Relaxed structures from a DFT study of SiHI2 adsorbed on Si-terminated tetragonal MoSi2(112) precovered with 1.8 C6H6 per nm²

They can include metastable forms and reference structures, such as a clean host or a free molecule. Learned potentials proposed many of the starting structures, and made any amorphous part.

A slab (C18H19I2Mo32Si81), relaxed in rev-vdW-DF2 with the first 64 atoms held:
152
Lattice="12.8556 0 0 -0.0108 12.8556 0 0 0 25" pbc="T T F"
Si 0.033 0.033 6
Si 6.461 0.033 6
Si 3.244 3.247 6
Si 9.672 3.247 6
Si 0.028 6.461 6
Si 6.456 6.461 6
Si 3.239 9.675 6
Si 9.667 9.675 6
Si 4.03 0.817 6.673
Si 10.458 0.817 6.673
Si 0.814 4.031 6.673
Si 7.242 4.031 6.673
Si 4.025 7.245 6.673
Si 10.453 7.245 6.673
Si 0.808 10.459 6.673
Si 7.236 10.459 6.673
Mo 1.63 1.631 7.321
Mo 8.058 1.631 7.321
Mo 4.841 4.845 7.321
Mo 11.269 4.845 7.321
Mo 1.624 8.059 7.321
Mo 8.052 8.059 7.321
Mo 4.836 11.273 7.321
Mo 11.263 11.273 7.321
Si 5.657 2.445 7.968
Si 12.085 2.445 7.968
Si 2.44 5.659 7.968
Si 8.868 5.659 7.968
Si 5.652 8.873 7.968
Si 12.079 8.873 7.968
Si 2.435 12.087 7.968
Si 8.863 12.087 7.968
Si 0.015 0.015 8.641
Si 6.443 0.015 8.641
Si 3.226 3.229 8.641
Si 9.654 3.229 8.641
Si 0.01 6.443 8.641
Si 6.438 6.443 8.641
Si 3.221 9.657 8.641
Si 9.649 9.657 8.641
Mo 4.042 0.829 9.289
Mo 10.47 0.829 9.289
Mo 0.826 4.043 9.289
Mo 7.253 4.043 9.289
Mo 4.037 7.257 9.289
Mo 10.465 7.257 9.289
Mo 0.82 10.471 9.289
Mo 7.248 10.471 9.289
Si 1.642 1.643 9.937
Si 8.069 1.643 9.937
Si 4.853 4.857 9.937
Si 11.281 4.857 9.937
Si 1.636 8.071 9.937
Si 8.064 8.071 9.937
Si 4.847 11.285 9.937
Si 11.275 11.285 9.937
Si 5.639 2.427 10.609
Si 12.066 2.427 10.609
Si 2.422 5.641 10.609
Si 8.85 5.641 10.609
Si 5.633 8.855 10.609
Si 12.061 8.855 10.609
Si 2.417 12.069 10.609
Si 8.845 12.069 10.609
Mo 3.23 3.23 11.23
Mo 9.654 3.24 11.232
Mo 3.224 9.66 11.231
Mo 9.65 9.654 11.25
Mo 0.011 0.008 11.262
Mo 6.44 0.008 11.266
Mo 0.008 6.44 11.253
Mo 6.442 6.44 11.265
Si 10.443 7.244 11.845
Si 4.037 0.807 11.878
Si 10.467 0.803 11.879
Si 0.809 4.03 11.874
Si 7.23 4.034 11.873
Si 4.027 7.233 11.877
Si 0.799 10.463 11.873
Si 7.232 10.458 11.873
Si 11.294 4.839 12.705
Si 4.859 4.858 12.748
Si 8.04 8.061 12.746
Si 4.839 11.28 12.721
Si 1.643 1.638 12.752
Si 8.08 1.647 12.769
Si 1.642 8.079 12.76
Si 11.269 11.278 12.781
Mo 5.625 2.416 13.135
Mo 12.054 2.415 13.134
Mo 2.414 5.62 13.13
Mo 5.611 8.846 13.136
Mo 2.408 12.054 13.135
Mo 8.839 12.064 13.136
Mo 8.836 5.62 13.164
Mo 12.05 8.833 13.152
Si 3.308 3.299 13.812
Si 9.727 3.296 13.817
Si 3.295 9.735 13.822
Si 9.686 9.696 13.843
Si 0.038 0.044 13.878
Si 6.476 0.053 13.879
Si 0.098 6.422 13.867
Si 6.449 6.475 13.885
Si 10.527 7.101 14.284
Si 7.275 10.349 14.444
Si 3.835 0.891 14.481
Si 10.249 0.916 14.496
Si 0.922 3.785 14.481
Si 7.301 3.832 14.487
Si 3.798 7.33 14.483
Si 0.885 10.294 14.471
C 3.453 1.344 16.432
C 9.885 1.411 16.435
C 1.358 3.43 16.435
C 7.759 3.463 16.43
C 3.367 7.757 16.425
C 1.315 9.885 16.412
C 3.754 2.779 16.635
C 10.166 2.855 16.612
C 2.792 3.738 16.638
C 9.187 3.799 16.62
C 1.919 7.481 16.634
C 0.982 8.453 16.633
C 3.695 9.182 16.643
C 2.755 10.162 16.63
C 2.017 1.041 16.672
C 8.458 1.088 16.684
C 1.06 1.992 16.674
C 7.485 2.021 16.678
H 11.206 3.173 16.723
H 9.454 4.854 16.732
H 1.731 0.001 16.843
H 0.021 1.704 16.846
H 4.797 3.079 16.758
H 3.086 4.783 16.763
H 1.612 6.445 16.797
H 12.786 8.197 16.79
H 4.744 9.445 16.797
Si 7.729 9.99 16.753
H 3.071 11.198 16.768
H 8.203 0.044 16.877
H 6.453 1.715 16.861
H 4.13 0.682 16.999
H 10.568 0.763 17.011
H 0.692 4.104 17
H 7.088 4.133 16.995
H 4.024 7.084 17.001
H 0.657 10.564 16.983
I 7.333 7.597 17.388
I 10.122 10.448 17.372
H 6.941 10.758 17.777

A slab (C18H19I2Mo32Si81), relaxed in rev-vdW-DF2 with the first 64 atoms held:
152
Lattice="12.8556 0 0 -0.0108 12.8556 0 0 0 25" pbc="T T F"
Si 0.033 0.033 6
Si 6.461 0.033 6
Si 3.244 3.247 6
Si 9.672 3.247 6
Si 0.028 6.461 6
Si 6.456 6.461 6
Si 3.239 9.675 6
Si 9.667 9.675 6
Si 4.03 0.817 6.673
Si 10.458 0.817 6.673
Si 0.814 4.031 6.673
Si 7.242 4.031 6.673
Si 4.025 7.245 6.673
Si 10.453 7.245 6.673
Si 0.808 10.459 6.673
Si 7.236 10.459 6.673
Mo 1.63 1.631 7.321
Mo 8.058 1.631 7.321
Mo 4.841 4.845 7.321
Mo 11.269 4.845 7.321
Mo 1.624 8.059 7.321
Mo 8.052 8.059 7.321
Mo 4.836 11.273 7.321
Mo 11.263 11.273 7.321
Si 5.657 2.445 7.968
Si 12.085 2.445 7.968
Si 2.44 5.659 7.968
Si 8.868 5.659 7.968
Si 5.652 8.873 7.968
Si 12.079 8.873 7.968
Si 2.435 12.087 7.968
Si 8.863 12.087 7.968
Si 0.015 0.015 8.641
Si 6.443 0.015 8.641
Si 3.226 3.229 8.641
Si 9.654 3.229 8.641
Si 0.01 6.443 8.641
Si 6.438 6.443 8.641
Si 3.221 9.657 8.641
Si 9.649 9.657 8.641
Mo 4.042 0.829 9.289
Mo 10.47 0.829 9.289
Mo 0.826 4.043 9.289
Mo 7.253 4.043 9.289
Mo 4.037 7.257 9.289
Mo 10.465 7.257 9.289
Mo 0.82 10.471 9.289
Mo 7.248 10.471 9.289
Si 1.642 1.643 9.937
Si 8.069 1.643 9.937
Si 4.853 4.857 9.937
Si 11.281 4.857 9.937
Si 1.636 8.071 9.937
Si 8.064 8.071 9.937
Si 4.847 11.285 9.937
Si 11.275 11.285 9.937
Si 5.639 2.427 10.609
Si 12.066 2.427 10.609
Si 2.422 5.641 10.609
Si 8.85 5.641 10.609
Si 5.633 8.855 10.609
Si 12.061 8.855 10.609
Si 2.417 12.069 10.609
Si 8.845 12.069 10.609
Mo 3.226 9.661 11.233
Mo 9.657 9.672 11.237
Mo 0.012 0.035 11.286
Mo 6.456 0.002 11.252
Mo 3.207 3.232 11.252
Mo 9.678 3.224 11.273
Mo 0.005 6.435 11.264
Mo 6.436 6.44 11.26
Si 0.808 4.036 11.826
Si 4.026 0.802 11.889
Si 10.411 0.841 11.871
Si 7.241 4.025 11.861
Si 4.04 7.238 11.871
Si 10.453 7.235 11.876
Si 0.824 10.464 11.887
Si 7.225 10.455 11.87
Si 11.284 11.225 12.624
Si 1.642 1.618 12.716
Si 1.653 8.069 12.748
Si 4.86 11.273 12.702
Si 8.049 1.636 12.802
Si 4.849 4.85 12.775
Si 11.25 4.864 12.765
Si 8.073 8.069 12.76
Mo 5.622 2.419 13.06
Mo 8.829 5.638 13.144
Mo 2.425 5.651 13.136
Mo 5.622 8.837 13.134
Mo 12.052 8.843 13.136
Mo 8.812 12.019 13.175
Mo 2.431 12.052 13.164
Mo 12.044 2.417 13.289
Si 3.299 3.213 13.847
Si 3.329 9.727 13.828
Si 9.743 9.71 13.831
Si 6.473 0.046 13.857
Si 9.609 3.286 13.862
Si -0.003 6.498 13.875
Si 6.449 6.473 13.877
Si 0.154 12.809 13.904
Si 10.682 0.33 14.283
Si 0.885 4.068 14.291
Si 7.079 3.988 14.448
Si 4.143 0.781 14.538
Si 3.854 7.317 14.484
Si 10.25 7.323 14.49
Si 0.967 10.111 14.502
Si 7.348 10.147 14.494
Si 12.279 2.687 15.73
H 0.687 3.829 15.976
C 6.666 3.505 16.382
C 3.498 7.743 16.437
C 9.916 7.767 16.438
C 7.775 9.788 16.445
C 4.629 1.348 16.462
C 1.359 9.764 16.454
C 7.017 2.079 16.606
C 5.223 3.771 16.622
C 10.184 9.209 16.65
C 6.085 1.097 16.652
H 8.074 1.831 16.744
C 4.293 2.785 16.657
C 2.074 7.392 16.686
C 8.492 7.418 16.687
C 1.093 8.317 16.69
C 7.51 8.342 16.684
C 3.767 9.186 16.656
C 2.779 10.117 16.675
C 9.195 10.141 16.667
H 4.913 4.808 16.778
H 4.803 9.506 16.784
H 11.22 9.531 16.78
H 3.029 11.173 16.812
H 9.449 11.195 16.808
H 6.401 0.073 16.871
H 3.252 3.034 16.884
H 1.83 6.339 16.856
H 8.253 6.364 16.857
H 0.061 8.005 16.868
H 6.478 8.03 16.858
H 7.32 4.184 16.957
H 4.195 7.094 16.994
H 10.614 7.114 16.987
H 0.666 10.427 17
H 7.085 10.444 17.003
H 4.006 0.697 17.096
I 0.488 0.98 17.294
I 10.759 3.963 17.301

A slab (C18H19I2Mo32Si81), relaxed in rev-vdW-DF2 with the first 64 atoms held:
152
Lattice="12.8556 0 0 -0.0108 12.8556 0 0 0 25" pbc="T T F"
Si 0.033 0.033 6
Si 6.461 0.033 6
Si 3.244 3.247 6
Si 9.672 3.247 6
Si 0.028 6.461 6
Si 6.456 6.461 6
Si 3.239 9.675 6
Si 9.667 9.675 6
Si 4.03 0.817 6.673
Si 10.458 0.817 6.673
Si 0.814 4.031 6.673
Si 7.242 4.031 6.673
Si 4.025 7.245 6.673
Si 10.453 7.245 6.673
Si 0.808 10.459 6.673
Si 7.236 10.459 6.673
Mo 1.63 1.631 7.321
Mo 8.058 1.631 7.321
Mo 4.841 4.845 7.321
Mo 11.269 4.845 7.321
Mo 1.624 8.059 7.321
Mo 8.052 8.059 7.321
Mo 4.836 11.273 7.321
Mo 11.263 11.273 7.321
Si 5.657 2.445 7.968
Si 12.085 2.445 7.968
Si 2.44 5.659 7.968
Si 8.868 5.659 7.968
Si 5.652 8.873 7.968
Si 12.079 8.873 7.968
Si 2.435 12.087 7.968
Si 8.863 12.087 7.968
Si 0.015 0.015 8.641
Si 6.443 0.015 8.641
Si 3.226 3.229 8.641
Si 9.654 3.229 8.641
Si 0.01 6.443 8.641
Si 6.438 6.443 8.641
Si 3.221 9.657 8.641
Si 9.649 9.657 8.641
Mo 4.042 0.829 9.289
Mo 10.47 0.829 9.289
Mo 0.826 4.043 9.289
Mo 7.253 4.043 9.289
Mo 4.037 7.257 9.289
Mo 10.465 7.257 9.289
Mo 0.82 10.471 9.289
Mo 7.248 10.471 9.289
Si 1.642 1.643 9.937
Si 8.069 1.643 9.937
Si 4.853 4.857 9.937
Si 11.281 4.857 9.937
Si 1.636 8.071 9.937
Si 8.064 8.071 9.937
Si 4.847 11.285 9.937
Si 11.275 11.285 9.937
Si 5.639 2.427 10.609
Si 12.066 2.427 10.609
Si 2.422 5.641 10.609
Si 8.85 5.641 10.609
Si 5.633 8.855 10.609
Si 12.061 8.855 10.609
Si 2.417 12.069 10.609
Si 8.845 12.069 10.609
Mo 3.226 9.661 11.233
Mo 9.656 9.672 11.237
Mo 0.012 0.035 11.286
Mo 6.456 0.002 11.251
Mo 3.208 3.232 11.252
Mo 9.678 3.224 11.272
Mo 0.005 6.434 11.265
Mo 6.436 6.44 11.26
Si 0.813 4.031 11.826
Si 4.025 0.802 11.889
Si 10.412 0.84 11.871
Si 7.24 4.027 11.861
Si 4.039 7.238 11.87
Si 10.453 7.236 11.876
Si 0.825 10.464 11.888
Si 7.224 10.455 11.87
Si 11.283 11.225 12.624
Si 1.642 1.619 12.722
Si 1.654 8.068 12.745
Si 4.86 11.275 12.706
Si 8.05 1.635 12.8
Si 4.851 4.848 12.78
Si 11.248 4.865 12.755
Si 8.072 8.07 12.759
Mo 5.623 2.419 13.06
Mo 2.426 5.65 13.136
Mo 8.83 5.638 13.144
Mo 5.622 8.837 13.134
Mo 12.052 8.843 13.136
Mo 8.812 12.019 13.175
Mo 2.43 12.051 13.164
Mo 12.043 2.418 13.29
Si 3.294 3.217 13.846
Si 3.329 9.725 13.827
Si 9.743 9.71 13.832
Si 6.473 0.048 13.857
Si 9.613 3.285 13.863
Si -0.006 6.506 13.876
Si 6.451 6.47 13.878
Si 0.152 12.808 13.902
Si 10.681 0.331 14.284
Si 0.841 4.112 14.29
Si 7.104 3.964 14.449
Si 4.135 0.793 14.537
Si 3.861 7.31 14.483
Si 10.244 7.324 14.491
Si 0.971 10.107 14.504
Si 7.347 10.148 14.494
Si 12.285 2.684 15.733
H 0.664 3.854 15.976
C 6.69 3.483 16.383
C 3.503 7.733 16.435
C 9.916 7.764 16.439
C 7.775 9.785 16.446
C 4.632 1.347 16.461
C 1.365 9.756 16.455
C 6.085 1.08 16.647
C 7.028 2.052 16.602
C 5.25 3.762 16.628
H 8.082 1.795 16.738
C 4.311 2.787 16.662
C 2.078 7.383 16.684
C 8.492 7.414 16.687
C 1.097 8.309 16.69
C 7.51 8.338 16.684
C 3.772 9.175 16.658
C 10.183 9.206 16.652
C 2.785 10.107 16.676
C 9.195 10.138 16.669
H 4.952 4.803 16.787
H 4.809 9.494 16.787
H 11.219 9.528 16.783
H 3.037 11.163 16.814
H 9.449 11.192 16.809
H 6.391 0.052 16.863
H 3.272 3.045 16.89
H 1.833 6.33 16.855
H 8.252 6.361 16.857
H 0.066 7.998 16.868
H 6.478 8.026 16.857
H 7.353 4.154 16.957
H 4.199 7.082 16.992
H 10.613 7.109 16.986
H 0.673 10.419 17.002
H 7.085 10.441 17.005
H 4.003 0.699 17.094
I 0.524 0.99 17.288
I 10.74 3.928 17.307

A slab (C18H19I2Mo32Si81), relaxed in rev-vdW-DF2 with the first 64 atoms held:
152
Lattice="12.8556 0 0 -0.0108 12.8556 0 0 0 25" pbc="T T F"
Si 0.033 0.033 6
Si 6.461 0.033 6
Si 3.244 3.247 6
Si 9.672 3.247 6
Si 0.028 6.461 6
Si 6.456 6.461 6
Si 3.239 9.675 6
Si 9.667 9.675 6
Si 4.03 0.817 6.673
Si 10.458 0.817 6.673
Si 0.814 4.031 6.673
Si 7.242 4.031 6.673
Si 4.025 7.245 6.673
Si 10.453 7.245 6.673
Si 0.808 10.459 6.673
Si 7.236 10.459 6.673
Mo 1.63 1.631 7.321
Mo 8.058 1.631 7.321
Mo 4.841 4.845 7.321
Mo 11.269 4.845 7.321
Mo 1.624 8.059 7.321
Mo 8.052 8.059 7.321
Mo 4.836 11.273 7.321
Mo 11.263 11.273 7.321
Si 5.657 2.445 7.968
Si 12.085 2.445 7.968
Si 2.44 5.659 7.968
Si 8.868 5.659 7.968
Si 5.652 8.873 7.968
Si 12.079 8.873 7.968
Si 2.435 12.087 7.968
Si 8.863 12.087 7.968
Si 0.015 0.015 8.641
Si 6.443 0.015 8.641
Si 3.226 3.229 8.641
Si 9.654 3.229 8.641
Si 0.01 6.443 8.641
Si 6.438 6.443 8.641
Si 3.221 9.657 8.641
Si 9.649 9.657 8.641
Mo 4.042 0.829 9.289
Mo 10.47 0.829 9.289
Mo 0.826 4.043 9.289
Mo 7.253 4.043 9.289
Mo 4.037 7.257 9.289
Mo 10.465 7.257 9.289
Mo 0.82 10.471 9.289
Mo 7.248 10.471 9.289
Si 1.642 1.643 9.937
Si 8.069 1.643 9.937
Si 4.853 4.857 9.937
Si 11.281 4.857 9.937
Si 1.636 8.071 9.937
Si 8.064 8.071 9.937
Si 4.847 11.285 9.937
Si 11.275 11.285 9.937
Si 5.639 2.427 10.609
Si 12.066 2.427 10.609
Si 2.422 5.641 10.609
Si 8.85 5.641 10.609
Si 5.633 8.855 10.609
Si 12.061 8.855 10.609
Si 2.417 12.069 10.609
Si 8.845 12.069 10.609
Mo 3.231 3.23 11.229
Mo 9.656 3.241 11.228
Mo 3.222 9.659 11.231
Mo 0.011 0.007 11.261
Mo 6.439 0.01 11.266
Mo 0.007 6.441 11.252
Mo 6.441 6.441 11.268
Mo 9.647 9.656 11.259
Si 10.44 7.246 11.844
Si 4.035 0.812 11.879
Si 10.465 0.806 11.877
Si 0.809 4.031 11.872
Si 7.23 4.034 11.875
Si 4.024 7.234 11.873
Si 0.799 10.463 11.874
Si 7.238 10.454 11.878
Si 11.292 4.841 12.701
Si 4.858 4.856 12.74
Si 4.83 11.283 12.699
Si 1.645 1.641 12.752
Si 8.08 1.647 12.761
Si 1.641 8.082 12.765
Si 8.036 8.064 12.762
Si 11.268 11.275 12.785
Mo 5.625 2.415 13.138
Mo 12.056 2.418 13.129
Mo 2.414 5.618 13.124
Mo 5.602 8.85 13.136
Mo 2.408 12.054 13.137
Mo 8.839 12.073 13.141
Mo 8.836 5.619 13.16
Mo 12.048 8.834 13.154
Si 3.308 3.302 13.815
Si 9.73 3.298 13.811
Si 3.295 9.737 13.831
Si 0.041 0.048 13.876
Si 6.464 0.07 13.882
Si 0.095 6.422 13.866
Si 6.452 6.48 13.886
Si 9.654 9.71 13.852
Si 10.513 7.115 14.28
Si 7.098 10.509 14.438
Si 3.818 0.896 14.488
Si 10.276 0.922 14.488
Si 0.919 3.793 14.48
Si 7.318 3.814 14.491
Si 3.8 7.314 14.472
Si 0.893 10.275 14.47
C 3.448 1.348 16.435
C 9.951 1.441 16.424
C 1.36 3.438 16.436
C 7.798 3.469 16.431
C 3.341 7.713 16.407
C 1.307 9.857 16.41
C 3.755 2.782 16.634
C 10.217 2.891 16.582
C 2.795 3.744 16.635
C 9.226 3.822 16.6
C 1.891 7.444 16.611
C 0.963 8.425 16.62
C 3.678 9.131 16.636
C 2.748 10.121 16.632
C 2.012 1.048 16.679
C 8.532 1.109 16.698
C 1.058 2.002 16.681
C 7.545 2.027 16.696
H 11.253 3.224 16.676
H 9.483 4.88 16.698
Si 7.667 10.217 16.722
H 4.8 3.076 16.757
H 3.092 4.787 16.761
H 1.575 6.411 16.767
H 12.766 8.176 16.775
H 4.727 9.383 16.799
H 3.079 11.15 16.789
H 1.727 0.009 16.856
H 8.293 0.068 16.915
H 0.02 1.719 16.86
H 6.522 1.705 16.904
H 4.127 0.682 16.994
H 10.65 0.81 17
H 0.697 4.116 17.002
H 7.128 4.137 16.999
H 3.994 7.032 16.981
H 0.652 10.536 16.983
H 9.055 10.646 17.099
I 7.642 7.782 17.308
I 6.197 11.411 18.377
